{"formula": "wurtzite GaN", "sg": "P6_3mc", "case": "W interstitial, charge +1, spin 1/2, about Cs symmetry, nucleus: Ga with 4 N at 1.89 to 1.98 Å and 1 W at 2.71 Å, 2.71 Å from the atom with the most spin", "xc": "PBEsol on HSE06 geometries", "remark": "the isotropic part lacks core polarization", "A_iso(⁶⁹Ga) [MHz]": 3.21, "dipolar hyperfine coupling T(⁶⁹Ga) (A∥ = A_iso + 2T) [MHz]": 3.29}
{"formula": "trigonal W2C", "sg": "P-31m", "case": "solute Sn atoms, Δμ_i ≤ 0 and vacancy E_f ≥ 0 as the only bounds on the rich limits, no limits from other compounds", "xc": "r²SCAN", "remark": "this method missed its lab check; this route is in doubt", "activation energy for W-vacancy-mediated diffusion at equilibrium under W-rich conditions, referenced to the most stable site [eV]": 3.71, "activation energy for W-vacancy-mediated diffusion at equilibrium under C-rich conditions, referenced to the most stable site [eV]": 3.66}
{"formula": "reaction HI* → H* + I* on Rh(111) precovered with 2.5 Me-amd per nm²", "case": "1.57 nm² cell, Me-amd: N,N'-dimethylacetamidinate", "xc": "r²SCAN+rVV10//rev-vdW-DF2", "remark": "the same calculation in rev-vdW-DF2 missed its lab check on clean surfaces' barriers; any barrier to entering the layer is left out; the saddle is mainly another motion than the bond's breaking; the slab's lower magnetic state isn't used", "apparent activation energy relative to the gas-phase reactant [eV]": -0.88}
{"formula": "trigonal Ta2N", "sg": "P-31m", "case": "Be diffusion via vacancies, substitutional on the Ta site, paired with V_Ta", "xc": "RPBE on r²SCAN geometries", "remark": "the same calculation in r2SCAN missed its lab check", "E_a for diffusion at constant c_v [eV]": 2.63}
{"formula": "SiHCl3(ads) → SiCl3(ads) + H(ads) on Si-terminated NiSi2(111), CH2CHCH2-precovered at 5.2 nm⁻²", "case": "in-plane cell area 1.15 nm²", "xc": "harmonic transition-state theory on rev-vdW-DF2", "remark": "this method missed its lab check on clean surfaces' barriers; the surface itself rearranges; the layer has a lower arrangement that the search missed; the search may have missed a lower arrangement of the layer; no saddle was found on the path; may be too fast, as any rise to the separated fragments isn't counted", "log10(k_f/s⁻¹) at 200 °C": 3.9, "log10(k_f/s⁻¹) at 300 °C": 5.6, "log10(k_f/s⁻¹) at 400 °C": 6.8}
{"formula": "YAG (Y3Al5O12)", "sg": "Ia-3d", "case": "Ir replacing Al, Wyckoff 16a site, 6-fold coordinated by O, mean neighbour distance 1.92 Å", "xc": "DD-RSH-CAM", "remark": "spin-orbit coupling matters here, and is left out; less sure for a partly filled d or f shell; the host's gap may be too wide", "(+1/+2) CTL above the VBM [eV]": 2.28, "(+1/+2) CTL below the CBM [eV]": 5.79, "(0/+1) CTL above the VBM [eV]": 3.60, "(0/+1) CTL below the CBM [eV]": 4.48}
{"formula": "atomic O adsorbed on Ir(211) precovered with 1.6 (Cp) per nm²", "case": "1.82 nm² cell", "xc": "rev-vdW-DF2", "remark": "this method missed its lab check on clean surfaces; the clean surface's cell may differ in width", "coverage-induced change in adsorption energy from the clean surface (positive if weaker) [eV]": 0.02}
{"formula": "Si0.5Ge0.5(100)-(2×1) with the dangling bond of every dimer atom saturated by one Cl", "case": "reacted XeF2 (split into Xe (with no bond to the surface), F (on Ge and Si) and F (on Si)), at a coverage of 0.82/nm²", "xc": "r²SCAN on r²SCAN+rVV10 geometries", "remark": "one random arrangement of the alloy; other products may be lower", "change in vacuum level on adsorption (after minus before) [eV]": 0.02}
{"formula": "aqueous [Ru(C2H5O7P2)(OH)(H2O)2]", "case": "octahedral, triplet, ligand bound by 1 alcohol O and 2 phosphoryl O, protonated at phosphoryl O ×2; ligand, in any protonation state: 1-hydroxyethane-1,1-diphosphonate", "xc": "ωB97M-V/SMD//B3LYP-D4 with no outer waters", "E_HOMO [eV]": -9.600, "ε_LUMO (orbital may be diffuse) [eV]": -1.772, "gas-to-solution transfer energy (continuum solvent model) [kJ mol⁻¹]": -227.3, "total dipole moment [D]": 11.24}
{"formula": "La solute at the Σ5(310)[001] STGB in bcc Mo", "case": "solute swapped for a Mo atom 1.2 Å from the plane of the boundary, one per 0.78 nm² of boundary area", "xc": "r²SCAN", "remark": "this method missed its lab check", "E_seg relative to a substitutional site in bulk Mo (negative if bound) [eV]": -1.29}
{"formula": "β-Si3N4(10-10) slab capped with 4.5 NH2/nm² and 4.5 NH/nm²", "case": "etch step (*N)3Si(NH2) + HCl(g) → (*N)2SiCl(NH2) + *NH (HCl breaking the Si-N back bond), simulation cell of 1.32 nm²", "xc": "transition-state theory on rev-vdW-DF2//r²SCAN+rVV10", "remark": "r2SCAN+rVV10 missed its lab check on barriers; a higher saddle may lie on the way; a proton is already shared or passed in the adsorbed state; the saddle covers only a later part of the step", "common logarithm of the rate coefficient in s⁻¹ for crossing the barrier from the adsorbed state at 25 °C": -23.6, "common logarithm of the rate coefficient in s⁻¹ for crossing the barrier from the adsorbed state at 250 °C": -8.1, "common logarithm of the rate coefficient in s⁻¹ for crossing the barrier from the adsorbed state at 600 °C": 0.2}
{"formula": "periclase (MgO)", "case": "Os replacing Mg, total magnetization (μB): 2 for q = +2, 1 for q = +1", "xc": "r²SCAN", "remark": "such values missed their lab check", "reorganization energy in charge state +2, from the optimized geometry of charge state +1 [eV]": 1.09, "dimensionless Huang–Rhys coupling constant S for the defect relaxing in charge state +2 from its charge +1 geometry": 13, "effective vibrational quantum ħΩ at charge +2 along the generalized coordinate Q between charge states +2 and +1 [meV]": 77, "reorganization energy in charge state +1, from the optimized geometry of charge state +2 [eV]": 1.14, "dimensionless Huang–Rhys coupling constant S for the defect relaxing in charge state +1 from its charge +2 geometry": 14, "effective vibrational quantum ħΩ at charge +1 along the generalized coordinate Q between charge states +2 and +1 [meV]": 75}
{"formula": "bulk SnO2 (P42/mnm) in which I substitutes for 2.08 mol% of the O (dopant density 1.1×10²¹ cm⁻³)", "case": "periodic array of neutral dopants, at the undoped r2SCAN lattice, a competing form, site symmetry mm2", "xc": "r²SCAN", "remark": "not checked against measurements", "energy relative to the preferred form with site symmetry m [eV]": 0.24, "average I nearest-neighbor distance [Å]": 2.526, "smallest interatomic separation between I and its nearest neighbors (NN) [Å]": 2.472, "longest I nearest-neighbor bond length [Å]": 2.553, "off-site displacement of the iodine atom [Å]": 0.11}
{"formula": "the gas-phase abstraction Co(Me-amd)2 + OH → Co(CH3NC(CH3)NCH2)(Me-amd) + H2O", "case": "Me-amd: N,N'-dimethylacetamidinate", "xc": "PBE0-D3(BJ)//ωB97X-D3(BJ)", "remark": "the same calculation in ωB97M-V missed its lab check on transition metals' reaction enthalpies; spin-contaminated", "enthalpy change of the reaction at 298 K [kJ mol⁻¹]": -135.6}
{"formula": "4H-SiC", "sg": "P6_3mc", "case": "Be–O complex (Be_Si–O_i), 4H polytype, charge -1, spin 1/2, on the quasi-cubic site of Si, about Cs symmetry, nucleus: Si with 1 O at 1.67 Å and 3 C at 1.83 to 1.87 Å, 2.49 Å from the atom with the most spin", "xc": "r²SCAN on HSE06 geometries", "remark": "the isotropic part lacks core polarization", "²⁹Si isotropic hyperfine coupling constant [MHz]": -51.3, "silicon-29 dipolar hyperfine coupling constant (A∥ − A_iso)/2 [MHz]": -2.24}
{"formula": "2D h-BN (one layer)", "case": "reaction ZnEt2 → ZnEt* + Et* (dissociative adsorption), in-plane supercell area of 1.35 nm²", "xc": "transition-state theory on r²SCAN+rVV10", "remark": "this method missed its lab check on barriers", "common logarithm of the rate coefficient in s⁻¹ for reaction from the adsorbed state at T = 300 °C": -0.5, "common logarithm of the rate coefficient in s⁻¹ for reaction from the adsorbed state at T = 400 °C": 1.3}
{"formula": "α-cristobalite SiO2(101) with a single-silanol density of 4.9 nm⁻²", "case": "band of the O-H stretch of weakly hydrogen-bonded OH bonded to B (one mode per cell) at the reacting site before the step B-O-H* + Hf(NMe2)4 → B-O-Hf(NMe2)3* + HNMe2 (earlier: BCl3 binds at O-H and loses Cl as HCl, then H2O replaces the grafted group's Cl with OH, releasing HCl (twice)), in-plane cell area of 1.6 nm²", "xc": "PBEsol", "remark": "such values missed their lab check in r2SCAN+rVV10", "wave number (harmonic) [cm-1]": 3593}
{"formula": "2H-MoTe2 (P63/mmc) with a substitutional O_Te density of 5.4×10²⁰ cm⁻³ (2.08% of the Te sublattice)", "case": "bulk layered compound, periodic impurities in the neutral charge state, lattice vectors from r2SCAN+rVV10 before doping, SOC off", "xc": "LAK on r²SCAN+rVV10 geometries", "remark": "not checked against measurements", "number of mobile carriers per dopant in the bands of the host": 0.00}
{"formula": "hexagonal La2O3", "case": "Co replacing La, total magnetization (μB): 5 for q = +1, 4 for q = 0", "xc": "HISS", "remark": "this method missed its lab check", "(0/+1) CTL above the VBM [eV]": 1.04, "(0/+1) CTL below the CBM [eV]": 4.86}
{"formula": "C2H4* → 2 CH2* on Al-terminated Ni2Al3(10-11)", "xc": "RPBE//rev-vdW-DF2", "remark": "not checked against measurements", "ΔE of reaction with adsorbates at infinite separation [eV]": -0.29}
{"formula": "GeH2(GeH3)–OH + HF reaction in water (Ge–O cleavage, cluster model of Ge)", "case": "3 additional explicit water molecules, 1 M etchant, associative mechanism", "xc": "ωB97M-V/SMD//B3LYP-D4", "remark": "this method missed its lab check", "electronic energy change from the isolated reactants to the first TS (germanium–fluorine bond formation and 4 hydrogen transfers) [kJ mol⁻¹]": 13.3}
{"formula": "reaction of HF with Si(OH)3–Ge(GeH3)3 (model compound for SiGe) that cleaves the Si–Ge linkage in aqueous solution", "case": "3 additional explicit water molecules, 1 M etchant, associative mechanism", "xc": "PBE0-D3(BJ)/SMD//B3LYP-D4", "remark": "this method missed its lab check", "free energy of the product complex with respect to the isolated reactants at 25 °C [kJ mol⁻¹]": -76.7}
{"formula": "vacuum-separated ZrO2 (101) slab containing 8 cation planes and constructed from the non-centrosymmetric orthorhombic structure (space group Pca2_1)", "case": "polarization along c, H2O adsorbed on both sides, 3 per side per 37 Å² surface cell", "xc": "r²SCAN+rVV10", "remark": "not checked against measurements; it may have no barrier to the lower form; only metastable", "interlayer relaxation between cation layers 4 and 5 relative to the bulk (numbered from the positive polar surface) [%]": 0.8, "interlayer relaxation between cation layers 6 and 7 relative to the bulk (numbered from the positive polar surface) [%]": 0.9}
{"formula": "GeSe2 (amorphous)", "case": "reaction Se-Se + H2 → Se-H + H-Se of one molecule with one Se-Se bond, at one 2.35 Å bond picked as typical, with the attacked Se bonded to 1 Se and 1 Ge, and the leaving Se to 1 Se and 1 Ge at an angle of 94° to the bond, before the molecule comes", "xc": "r²SCAN+rVV10", "remark": "a learned potential made the glass", "Bader effective charge of the Se being attacked [e]": -0.22, "partial charge (Bader) on the leaving Se [e]": -0.22}
{"formula": "tetragonal Ta", "sg": "P4_2/mnm", "case": "S interstitial, ground-state configuration, S adjacent to 7 Ta, S2 gas as the S reservoir", "xc": "RPBE on rescaled r²SCAN geometries", "remark": "not checked against measurements", "dissolution energy neglecting zero-point vibrations [eV]": -0.75, "dissolution energy with r2SCAN zero-point correction [eV]": -0.70}
{"formula": "the gas-phase reaction Mg(Me-amd)2 → Mg(Me-amd) + Me-amd", "case": "Me-amd: N,N'-dimethylacetamidinato", "xc": "a collision-limit estimate on ωB97M-V//PBE0-D3(BJ)", "remark": "not checked against measurements", "log10 k_∞ (s⁻¹), upper bound, 200 °C": -27.5, "log10 k_∞ (s⁻¹), upper bound, 300 °C": -19.1, "log10 k_∞ (s⁻¹), upper bound, 400 °C": -13.1}
{"formula": "Ru(0001), with a quarter layer of O in hcp hollows (2×2)", "case": "band of the symmetric Si-C stretch of CH3 bonded to Si (one mode per cell) at the reacting site after the step SiMe3(NMe2) → SiMe3* + NMe2*, in-plane cell area of 1.0 nm²", "xc": "r²SCAN+rVV10", "remark": "such values missed their lab check in r2SCAN+rVV10; the product may have lower forms", "wave number (harmonic) [cm-1]": 624, "harmonic wavenumber ν̃ of the deuterated analogue (D instead of H) [cm-1]": 554}
{"formula": "Er-doped antipolar orthorhombic Pbca HfO2 with 6.25% Er on the cation sites and 1.56% charge-compensating O vacancies on the O sites", "case": "polar-phase (001) in-plane lattice, ε_∥ = 0%, this phase in its lowest-energy epitaxial orientation, single quasirandom Hf30Er2O63 supercell", "xc": "PBEsol", "remark": "not checked against measurements", "smallest of the three pseudocubic lattice parameters [Å]": 5.032, "intermediate pseudocubic lattice parameter [Å]": 5.058, "longest pseudocubic lattice parameter [Å]": 5.240}
{"formula": "amorphous ternary oxide containing gallium and zinc in a mole ratio of 1 to 5", "case": "O atom (bonded to 4 Zn; 3.75 Å from the defect) at an O vacancy with one H 2.5 Å away (charge -1; as H on metal; the missing O was bonded to 1 Ga and 3 Zn; the metals nearest to the vacant site are Ga at 1.6 Å, Zn at 1.6 Å, Zn at 1.7 Å, Zn at 2.5 Å and Ga at 3.2 Å)", "xc": "HSE06 on r²SCAN geometries", "remark": "such values missed their lab check; a learned potential made the glass; metals trap two of the electrons, and in HSE06 such forms are almost never as stable as charge +1", "¹⁷O quadrupole coupling constant (C_Q) [MHz]": 2.85}
{"formula": "antiferrodistortive SrTiO3", "case": "Mg–H complex (Mg_Ti–H_i), charge -1, atom: Sr with 1 H at 2.43 Å and 12 O at 2.57 to 3.00 Å, 2.4 Å from the defect", "xc": "r²SCAN", "net Bader charge on Sr in the ground state [e]": 1.61, "change in Sr Bader charge relative to the perfect crystal [e]": -0.02}
{"formula": "gaseous SnCl4(OMe2)", "case": "name: tetrachloro(dimethyl ether)tin", "xc": "G0W0@ωB97X-D3(BJ)//ωB97X-D3(BJ)", "remark": "not checked against measurements", "binding energy of the occupied level numbered 8 from the HOMO, degenerate sets counted once [eV]": 13.9, "binding energy of the occupied level numbered 9 from the HOMO, degenerate sets counted once [eV]": 14.2, "binding energy of the occupied level numbered 10 from the HOMO, degenerate sets counted once [eV]": 14.7, "binding energy of the occupied level numbered 11 from the HOMO, degenerate sets counted once [eV]": 15.2, "binding energy of the occupied level numbered 12 from the HOMO, degenerate sets counted once [eV]": 16.8, "binding energy of the occupied level numbered 13 from the HOMO, degenerate sets counted once [eV]": 17.3}
{"formula": "amorphous 3:1:1 indium-gallium-zinc oxide", "case": "Zn atom (with a share of the trapped electrons; neighbours O at 1.97, 2.00 and 2.04 Å; nearest metal In at 2.56 Å; 4.96 Å from the defect) at interstitial H (charge -1; as a hydroxyl; nearest metals Zn at 2.6 Å, In at 2.9 Å, In at 2.9 Å, Ga at 3.0 Å and In at 3.1 Å)", "xc": "LAK ΔSCF on r²SCAN geometries", "remark": "not checked against measurements; a learned potential made the glass; it may ionize in a larger cell; metals trap two of the electrons, and in HSE06 such forms are almost never as stable as charge +1; without the cell's charged background, about 0.2 eV higher per unit of positive charge", "Zn 2p core-level shift (CLS) from the mean Zn binding energy in the pristine film [eV]": -0.17}